First-principles data

amorphous InGaZnO4 (a-InGaZnO4), O atom (bonded to 1 In and 2 Ga; 2.46 Å from the defect) at an O vacancy holding one H (charge +1; as H on metal; the missing O was bonded to 3 In and 1 Ga; nearest metals In at 2.2 Å, Ga at 2.3 Å, In at 2.3 Å, In at 2.7 Å and Ga at 3.6 Å) by LAK on r2SCAN geometries (remark: such values missed their lab check; a learned potential made the glass) → nuclear quadrupole coupling constant C_Q of ¹⁷O 4.17 MHz